compound; system; functional; remark; d(Ru–N) of the new bond in the product [angstrom]
AlN(0001), with NH2 on three in four of the top Al atoms and NH3 on the rest; reaction N-H* + Ru(EtCp)(NC4H4) → N-Ru(NC4H4)* + EtCpH (Ru(EtCp)(NC4H4) = (ethylcyclopentadienyl)(pyrrolyl)ruthenium), 1.00 nm² cell; r²SCAN+rVV10; "a structure isn't fully relaxed; the polar slab has an unscreened field"; 2.02